* RhF6 (g) + 3 CH3CH(CH3)OH (g) = Rh (s) + 3 CH3C(CH3)O (g) + 6 HF (g): optB88-vdW//rev-vdW-DF2 (remark: this method missed its lab check, putting depositions too far uphill) electronic reaction energy ΔE_r -4.87 eV, Gibbs reaction energy at 200 °C, all gases at 1 bar each -8.89 eV, Gibbs reaction energy at 300 °C, all gases at 1 bar each -9.66 eV, Gibbs reaction energy at 400 °C, all gases at 1 bar each -10.42 eV
* h-boron nitride, hydrogen–hydrogen complex (H_i–H_i), at the measured lattice, charge 0, nearly C2h symmetry, local vibrational mode: the only one, mainly a stretch of H-H: r2SCAN meta-GGA isotope shift of the harmonic frequency on replacing both H atoms of the defect with D -1303.5 cm-1, harmonic H/D frequency ratio with both H atoms of the defect replaced by D 1.414
* cyclic CH(SiI)CHCHCHCH adsorbed on the Si-terminated (10-11) surface of hexagonal MoSi2: rev-vdW-DF2 longest C-C bond length in the adsorbate 1.56 Å
* ligand-exchange equilibrium [Ga(H2O)6]³⁺ + SO3²⁻ ⇄ [Ga(SO3)(H2O)5]⁺ + H2O in aqueous medium, ligand, in any protonation state: sulfite: ωB97M-V/SMD//B3LYP-D4 with 12 explicit outer waters (remark: this method missed its lab check; the method's mean absolute error on like measurements is 1.8 log units) binding constant expressed as log10 K at 25 °C 9.3, ΔG°_rxn(25 °C) -53.3 kJ mol⁻¹
* InGaZnO4 in a low-density amorphous state at 5.24 g/cm³, O atom (neighbours Zn at 1.91 Å (which has 3 O), Ga at 1.91 Å (3 O), Zn at 1.92 Å (4 O), Zn at 2.11 Å (4 O); 2.74 Å from the defect) at an O vacancy (charge 0; the missing O was bonded to 1 In, 1 Ga and 1 Zn; nearest metals In at 1.4 Å, Ga at 1.4 Å, Zn at 2.6 Å, Zn at 3.4 Å and Zn at 3.5 Å): r2SCAN meta-GGA (remark: such values missed their lab check; a learned potential made the glass) C_Q(¹⁷O) -2.01 MHz, quadrupole asymmetry parameter η 0.72
* Pca2₁ ZrO2 with Ce on 12.5% of the cation sites, clustered on neighbouring sites, no applied stress or strain, modeled with a Zr28Ce4O64 cell: r²SCAN+rVV10 CN_eff(Ce) 6.8, mean bond length around Ce 2.271 Å, CN_eff(Zr) 6.7, mean bond length around Zr 2.150 Å, CN_eff(O) 3.4, mean bond length around O 2.161 Å
* Al3Ti (I4/mmm), free-standing 0.64 nm thick (001) film, D022 structure, 3 atomic layers, both faces Al-terminated: RPBE on rescaled r²SCAN geometries density of states at the Fermi level 0.591 states/(eV atom)
* cubic boron arsenide (No. 216), interstitial chlorine (Cl_i): r2SCAN meta-GGA (remark: the spin is unsure; a lower state may be missing; this charge state isn't settled) on-site magnetic moment of Cl in the 0 charge state, integrated over the PAW sphere 0.05 μ_B
* the gas-phase reaction Al(C2H5)2(EtCp) → AlH(C2H5)(EtCp) + C2H4: optB88-vdW//PBE0-D3(BJ) (remark: the same calculation in ωB97M-V missed its lab check) Δ_rH(298 K) 106.4 kJ mol⁻¹
* beryllium- and tin-codoped wurtzite AlN, with 16.7% and 16.7% of cation sites occupied, respectively, 0 GPa, Al32Be8Sn8N48 quasirandom supercell, single configuration, one polar domain: DFT (PBEsol) (remark: the same calculation in r2SCAN+rVV10 missed its lab check) piezoelectric tensor component d33 6.3 pm/V, piezoelectric tensor component d31 -2.7 pm/V, piezoelectric tensor component d15 -3.4 pm/V, d33,f (clamped film, along c) 4.57 pm/V
* amorphous In-Ga-Zn oxide (In:Ga:Zn = 1:1:2), O atom (bonded to 2 In and 1 Ga at 1.83 to 2.21 Å), defect-free, quenched sample 6: LAK on r²SCAN geometries (remark: such values missed their lab check; a learned potential made the glass) C_Q(¹⁷O) 5.26 MHz
* aqueous oxidation of the Si-H bond of Si(SiH3)(CH3)(OH)-H (a cluster model of silicon with carbon) by HO2⁻, 1 M etchant, +3 explicit H2O, multi-step oxidation: LC-ωPBE-D3(BJ)/SMD//B3LYP-D4 (remark: this method missed its lab check; the change with temperature is unreliable) log10 of the reaction rate per bond in 1/s from the Eyring equation at 80 °C with 1 M etchant -1.3
* interstitial H near SiO2-covered polar faces of Al0.25Ga0.75N, 4.8 Å into the Al0.25Ga0.75N from interface 2, the N face, (000-1), of Al0.25Ga0.75N against SiO2, bonded to 1 N at charge +1, bonded to 2 Al + 1 Ga at charge -1: HISS (remark: one site in one model; the same calculation in HSE06 missed its lab check) effective Hubbard correlation energy U of the defect at charge 0 -2.27 eV
* the reaction cyclo[C(CH3)(SiH)CHCHCHCH]* → (MeCp)* + SiH* on Si-terminated PtSi(011) (axes b < a < c): r²SCAN+rVV10//rev-vdW-DF2 (remark: the same calculation in rev-vdW-DF2 missed its lab check) forward activation barrier from the adsorbed reactant 0.68 eV
* Au (gold) (No. 225), isolated 1.17 nm thick (110) slab, [1-10] transport, 8 ML slab, 300 K: PBEsol on rescaled r²SCAN geometries (remark: not checked against measurements) width-normalized ballistic conductance 13.8 G₀/nm, ballistic Landauer conductance per cross-sectional area G/A 0.925 ×10¹⁵ S/m², Sharvin conductance per unit area relative to the bulk value 1.01, conductivity relative to bulk at the same constant relaxation time 0.914
* gas-phase reaction SiCl3(CH2CH2CH3) + Si(OH)2(OSiH3)2 → Si(OH)(OSiH3)2(OSiCl2(CH2CH2CH3)) + HCl, second reactant: a molecular model of a geminal silanol; surface modeled: silica: ωB97M-V//ωB97X-D3(BJ) (remark: not checked against measurements) Δ_rH(298 K) -43.1 kJ mol⁻¹, molar Gibbs energy change on reaction at 100 °C and a pressure of 1 bar -19.8 kJ mol⁻¹, molar Gibbs energy change on reaction at 200 °C and a pressure of 1 bar -13.1 kJ mol⁻¹, molar Gibbs energy change on reaction at 300 °C and a pressure of 1 bar -6.4 kJ mol⁻¹, molar Gibbs energy change on reaction at 400 °C and a pressure of 1 bar 0.3 kJ mol⁻¹
* first transition state in the aqueous cleavage of the Sn-O bond of Sn(OH)3-OGa(OH)2(H2O) (a cluster model of an oxide of In, Ga, Zn or Sn, such as IGZO or ITO) by HF2⁻, 3 further explicit waters, etchant at 1 mol/L, a path on which the metal first binds the new group; at this point: Sn-F forms: B3LYP-D4/C-PCM length of the Sn–O bond to the leaving group 2.127 Å, imaginary frequency magnitude 96 cm-1, incipient Sn–F bond length 2.948 Å, ∠(incoming group···central atom–leaving group) 85 degrees
* OH-terminated amorphous Al2O3 (7.2 OH nm⁻²), F atom (bonded to C; one of 2 alike) of intact adsorbed CF2, at a coverage of 0.90/nm²: r²SCAN on r²SCAN+rVV10 geometries (remark: one small patch, and a learned potential made the glass; the surface is metastable, as it has a lower form; at best metastable, as a reacted form is lower; a bond of the surface opens) net Bader charge of the fluorine atom in the ground state -0.68 e, QTAIM charge of F in the presence of the core hole, including the hole's charge 0.05 e, gain in QTAIM electron population of the adsorbate due to the core hole (exaggerates the charge transfer) 0.24, initial-state ΔBE(F 1s) range across like atoms (max − min) 0.26 eV
* thermal ALD of Ir on Ir(111) using IrF6 and NH3, doses: 10 Pa for 2 s then 100 Pa for 10 s, with 5 s purges: a mean-field microkinetic model on RPBE//rev-vdW-DF2 (worse than guessing on published processes) (remark: this model missed its lab check; etching; that may be false, as this functional puts deposition too far uphill; etching may be this functional's error) net growth per cycle of iridium at a deposition temperature of 300 °C -0.54 atoms/nm², net growth per cycle of iridium at a deposition temperature of 400 °C -4.3 atoms/nm²
* free pair of neutral krypton and tungsten atoms, lowest-energy state found, classical scattering from the repulsive branch, as a function of c.m. collision energy: scalar-relativistic CCSD(T) (remark: not checked against measurements) diffusion cross section at 100 eV 5.11 Å², diffusion cross section at 300 eV 3.23 Å², diffusion cross section at 1000 eV 1.80 Å²
* crystalline LaCl3 (P63/m), etch reaction LaCl3(s) + 3 H2(g) → LaH3(g) + 3 HCl(g): HSE06-D3(BJ)//r²SCAN+rVV10 (remark: only r2SCAN+rVV10 has a lab check's verdict) overall reaction energy per atom removed 10.83 eV
* Ge (germanium) (No. 227), ordered alloy formed by replacing 1 out of every 8 Ge atoms with Sn, neutral Ge7Sn supercell, space group P-43m, uniaxial tension along [111], all other stress components relaxed: DFT (PBEsol) true stress at 15% elongation 11.8 GPa, true stress at 17.5% elongation 12.0 GPa, true stress at 20% elongation 11.9 GPa, true stress at 22.5% elongation 11.8 GPa, true stress at 25% elongation 11.4 GPa
* free pair of neutral copper and lutetium atoms, lowest-energy state found, with respect to the isolated atoms: scalar-relativistic LDA (remark: not checked against measurements) interaction potential at an internuclear distance of 0.35 Å 7343.2 eV, interaction potential at an internuclear distance of 0.4 Å 4930.8 eV, interaction potential at an internuclear distance of 0.45 Å 3422.8 eV, interaction potential at an internuclear distance of 0.5 Å 2444.0 eV, interaction potential at an internuclear distance of 0.6 Å 1307.2 eV, interaction potential at an internuclear distance of 0.7 Å 707.7 eV
* gas-phase dissociative ionization e⁻ + Ru(chd)(CO)3 → Ru(chd)(CO)2⁺ + CO + 2 e⁻, chd: 1,3-cyclohexadiene: PBE0-D3(BJ)//ωB97X-D3(BJ) (remark: not checked against measurements) thermodynamic threshold (T = 0 K) 8.68 eV